{"compound": "CoFeCr₁₀", "space_group": "I4/mmm", "method": "DFT (PBEsol)", "average DOS within approximately ±0.4 eV of the Fermi level [states/eV per atom]": 1.023, "near-EF spin polarization [%]": 26.54, "maximum site-projected spin moment [μB]": 1.311}
{"compound": "UPd2Ge2", "space_group": "I4/mmm", "method": "DFT-LDA", "average DOS within approximately ±0.4 eV of the Fermi level [states/eV per atom]": 1.656, "maximum site-projected spin moment [μB]": 1.931, "experiment": "ordered moment = 2 μB (ThCr2Si2 type, for U)"}
{"compound": "SnVTiTaS₈", "space_group": "P2/m", "method": "vdW-DF2", "average DOS within approximately ±0.4 eV of the Fermi level [states/eV per atom]": 0.351, "near-EF spin polarization [%]": 52.31, "maximum site-projected spin moment [μB]": 1.646}
{"compound": "IrNi3Ru6Al2", "space_group": "P3m1", "method": "hybrid DFT (HSE06)", "average DOS within approximately ±0.4 eV of the Fermi level [states/eV per atom]": 0.819}
{"compound": "Co₂B (dicobalt boride)", "space_group": "I4/mcm", "method": "DFT (PBEsol)", "average DOS within approximately ±0.4 eV of the Fermi level [states/eV per atom]": 1.054, "near-EF spin polarization [%]": -47.88, "G_VRH [GPa]": 115.7, "modulus of elasticity (Hill average) [GPa]": 305.9, "C11 [GPa]": 472.8, "C12 [GPa]": 243.0}
{"compound": "TiB₁₂", "space_group": "Fm3̄m", "method": "hybrid DFT (HSE06)", "average DOS within approximately ±0.4 eV of the Fermi level [states/eV per atom]": 0.108}
{"compound": "Ga5Sb3N5As3", "space_group": "Pm", "method": "DFT (PBEsol)", "average DOS within approximately ±0.4 eV of the Fermi level [states/eV per atom]": 0.238}
{"compound": "U₃O₈ (triuranium octaoxide)", "space_group": "Cmmm", "system": "starting from the C222 structure", "method": "OFR2", "remark": "doubtful", "average DOS within approximately ±0.4 eV of the Fermi level [states/eV per atom]": 0.438, "near-EF spin polarization [%]": 88.82}